{"formula": "CdIn4Sb4S", "sg": "Cm", "xc": "the study of doping limits (r²SCAN+rVV10, against HSE06's band edges)", "p-type pinning level E_pin − E_VBM [eV]": -0.06, "n-type doping limit below the conduction band minimum [eV]": -0.30, "min(n-type doping limit below CBM, p-type doping limit above VBM) [eV]": -0.30}
{"formula": "GaOF", "sg": "Pnma", "xc": "the study of doping limits (r²SCAN, against HSE06's band edges)", "p-type pinning level E_pin − E_VBM [eV]": 1.76, "n-type doping limit below the conduction band minimum [eV]": 0.68}
{"formula": "ZnIn2SnP4", "sg": "I-4", "xc": "the study of doping limits (r²SCAN, against HSE06's band edges)", "p-type pinning level E_pin − E_VBM [eV]": 0.36, "n-type doping limit below the conduction band minimum [eV]": 0.132}
{"formula": "LaYO3", "sg": "Ibca", "xc": "the study of doping limits (r²SCAN, against HSE06's band edges)", "p-type pinning level E_pin − E_VBM [eV]": 0.67, "n-type doping limit below the conduction band minimum [eV]": -0.09, "min(n-type doping limit below CBM, p-type doping limit above VBM) [eV]": -0.09}
{"formula": "CdBe4Te5", "sg": "I-4", "xc": "the study of doping limits (r²SCAN+rVV10, against HSE06's band edges)", "p-type pinning level E_pin − E_VBM [eV]": -0.71, "n-type doping limit below the conduction band minimum [eV]": 0.89}
{"formula": "ordered Cd0.5Zn0.5Te", "sg": "P-4m2", "xc": "the study of doping limits (r²SCAN+rVV10, against HSE06's band edges)", "p-type pinning level E_pin − E_VBM [eV]": -0.44, "n-type doping limit below the conduction band minimum [eV]": 0.09}
{"formula": "Ca6N3HI2", "sg": "P-3m1", "xc": "the study of doping limits (r²SCAN, against HSE06's band edges)", "p-type pinning level E_pin − E_VBM [eV]": 1.86}
{"formula": "Zn4V2O9", "sg": "P2_1", "xc": "the study of doping limits (r²SCAN, against HSE06's band edges)", "p-type pinning level E_pin − E_VBM [eV]": 1.48}
{"formula": "KCuPdS5", "sg": "P2_1/m", "xc": "the study of doping limits (r²SCAN+rVV10, against HSE06's band edges)", "p-type pinning level E_pin − E_VBM [eV]": 0.01, "n-type doping limit below the conduction band minimum [eV]": 0.72}
{"formula": "ordered Sn0.5Ge0.5O2", "sg": "I4_1md", "xc": "the study of doping limits (r²SCAN, against HSE06's band edges)", "p-type pinning level E_pin − E_VBM [eV]": 0.90, "n-type doping limit below the conduction band minimum [eV]": -1.72}
{"formula": "ZnIn2GeN4", "sg": "Pmn2_1", "xc": "the study of doping limits (r²SCAN, against HSE06's band edges)", "p-type pinning level E_pin − E_VBM [eV]": 1.39, "n-type doping limit below the conduction band minimum [eV]": -1.20}
{"formula": "YSc3O6", "sg": "Ia-3", "xc": "the study of doping limits (r²SCAN, against HSE06's band edges)", "p-type pinning level E_pin − E_VBM [eV]": 0.72, "n-type doping limit below the conduction band minimum [eV]": -0.32}
{"formula": "CaIn2Se4", "sg": "Fddd", "xc": "the study of doping limits (r²SCAN+rVV10, against HSE06's band edges)", "p-type pinning level E_pin − E_VBM [eV]": 0.25, "n-type doping limit below the conduction band minimum [eV]": 0.44}
{"formula": "MgHg2Te3", "sg": "Cc", "xc": "the study of doping limits (r²SCAN, against HSE06's band edges)", "p-type pinning level E_pin − E_VBM [eV]": 0.03}
{"formula": "LuInO3", "sg": "Ibca", "xc": "the study of doping limits (r²SCAN, against HSE06's band edges)", "p-type pinning level E_pin − E_VBM [eV]": 0.69}
{"formula": "α-Zn3P2", "sg": "P42/nmc", "xc": "the study of doping limits (r²SCAN, against HSE06's band edges)", "p-type pinning level E_pin − E_VBM [eV]": -0.04, "n-type doping limit below the conduction band minimum [eV]": 0.33, "min(n-type doping limit below CBM, p-type doping limit above VBM) [eV]": -0.04}